DFT results

Within r²SCAN with HSE06 band edges, Ba₂Ge (Pnma) is found to have an n-type doping limit below the CBM of -0.74 eV.
Within r²SCAN with HSE06 band edges, BaMo₄O₈(PO₄)₂ (I4̄2m) (remark: only lower bounds) is found to have an n-type doping limit below the CBM of 0.50 eV.